First-principles data

crystal  system  theory  remark  result
loss of one H atom from adsorbed CH3NC(CH3)NC to the Co(0001) surface, leaving CH2NC(CH3)NC* and H*  -  optB88-vdW//rev-vdW-DF2  the same calculation in rev-vdW-DF2 missed its lab check  intrinsic activation energy of the surface step, from the adsorbed reactant 0.86 eV
HN(CH3)2_ads → N(CH3)2_ads + H_ads on aluminum-terminated Ni2Al3(10-11)  -  rev-vdW-DF2  this method missed its lab check  intrinsic activation energy of the surface step, from the adsorbed reactant 0.78 eV; apparent activation energy relative to the gas-phase reactant -0.55 eV
reaction Ru(Me-amd)2(CO)2* → Ru(CH3NC(CH3)NCH2)(Me-amd)(CO)2* + H* on Ru(10-15) precovered with 5.9 O per nm²  1.69 nm² cell, Me-amd: N,N'-dimethylacetamidinate  rev-vdW-DF2  this method missed its lab check on clean surfaces' barriers; the layer rearranges into a higher form than its reference, and a lower one may exist; the search may have missed a lower arrangement of the layer  intrinsic activation energy of the surface step, from the adsorbed reactant 1.09 eV; apparent activation energy relative to the gas-phase reactant -2.79 eV
the reaction SiH3CH3* → SiH2CH3* + H* on Co/Si-terminated CoSi(100) precovered with 6.8 CH3 per nm²  1.17 nm² cell  rev-vdW-DF2  this method missed its lab check on clean surfaces' barriers; the layer rearranges into a higher form than its reference, and a lower one may exist  intrinsic activation energy of the surface step, from the adsorbed reactant 0.19 eV; reverse reaction barrier with respect to separately adsorbed products 0.48 eV; ΔETS relative to the clean surface (gas-phase reference for both) 0.76 eV
CH3C(CH)O_ads → CH3C(C)O_ads + H_ads on aluminum-terminated RuAl(100)  -  r2SCAN+rVV10//rev-vdW-DF2  the same calculation in rev-vdW-DF2 missed its lab check  intrinsic activation energy of the surface step, from the adsorbed reactant 1.50 eV
scission of surface-bound Hf(HCl)(NH2)Cl into surface-bound Hf(NH2)Cl and HCl on the Hf/N termination of HfN(100)  -  r2SCAN+rVV10//rev-vdW-DF2  the same calculation in rev-vdW-DF2 missed its lab check; freeing the products takes more than this barrier; a reactant or product has no intact minimum; further bonds break past the saddle  intrinsic activation energy of the surface step, from the adsorbed reactant 0.21 eV
*Mo(NH2)(PF3)3 → *Mo(NH2)(PF3)2 + *PF3 on β-Mo2N(001) (Mo/N-terminated)  -  optB88-vdW//rev-vdW-DF2  the same calculation in rev-vdW-DF2 missed its lab check; further bonds break past the saddle  intrinsic activation energy of the surface step, from the adsorbed reactant 0.94 eV
reaction ZrCl2* → ZrCl* + Cl* on Al-terminated D023-ZrAl3(110)  -  optB88-vdW//rev-vdW-DF2  the same calculation in rev-vdW-DF2 missed its lab check  intrinsic activation energy of the surface step, from the adsorbed reactant 0.69 eV
reaction Ni(tmeda)Cl* → Ni(tmeda)* + Cl* on Al-terminated NiAl(100)  tmeda: tetramethylethylenediamine  rev-vdW-DF2  this method missed its lab check  intrinsic activation energy of the surface step, from the adsorbed reactant 0.17 eV
the reaction AlH(iPr-amd)* → Al(iPr-amd)* + H* on Al/Cu-terminated η2-CuAl(001) (axes b < c < a)  iPr-amd: N,N'-diisopropylacetamidinate  rev-vdW-DF2  this method missed its lab check; the barrier may be far too high, as the path may not begin at the reactant's lowest pose  intrinsic activation energy of the surface step, from the adsorbed reactant 1.03 eV
dissociation of adsorbed AlH(CH3)2 into Al(CH3)2* and H* on the Al/Sc-terminated (111) surface of Al3Sc at a Cp precoverage of 3.0 nm⁻²  2.03 nm² cell  rev-vdW-DF2  this method missed its lab check on clean surfaces' barriers; the surface itself rearranges; may include a further rebuilding of the surface  intrinsic activation energy of the surface step, from the adsorbed reactant 0.08 eV; reverse reaction barrier with respect to separately adsorbed products 0.33 eV; apparent activation energy relative to the gas-phase reactant -1.20 eV
decomposition of Si2Cl6* to SiCl2SiCl3* + Cl* over silicon-terminated C54 TiSi2(111) with additional preadsorbed silicon (8.8 atoms/nm²)  1.36 nm² surface supercell  optB88-vdW//rev-vdW-DF2  the same calculation in rev-vdW-DF2 missed its lab check on clean surfaces' barriers; DFT didn't follow the whole path  intrinsic activation energy of the surface step, from the adsorbed reactant 0.48 eV; reverse reaction barrier with respect to separately adsorbed products 1.07 eV; apparent activation energy relative to the gas-phase reactant -0.23 eV; ΔETS relative to the clean surface (gas-phase reference for both) -0.05 eV